Calculated properties

Zr2N2Se [P63/mmc], holes | r2SCAN + SOC (remark: The undoped crystal's own electrons and holes change the coefficient by 10 μV/K or more up to 10¹⁸ per cm³ at 600 K and up to 10¹⁹ at 900 K, and the second set's often at heavier doping and lower temperature too. Those values hang on the gap, and on giving electrons and holes the same relaxation time. r2SCAN usually makes a gap too narrow. HSE06 gives these bands a gap of 1.13 eV) | Seebeck coefficient at 600 K (doping 1e+18 per cm³): 524 μV/K | Seebeck coefficient at 600 K (doping 1e+19 per cm³): 341 μV/K | Seebeck coefficient at 600 K (doping 1e+20 per cm³): 172 μV/K | Seebeck coefficient at 600 K (doping 1e+21 per cm³): 71 μV/K
Bi2FeF8 [C2/m] | r2SCAN+U (remark: has imaginary modes) | most imaginary phonon frequency: -40 cm-1 | highest phonon frequency: 576 cm-1 | highest longitudinal phonon frequency at gamma: 576 cm-1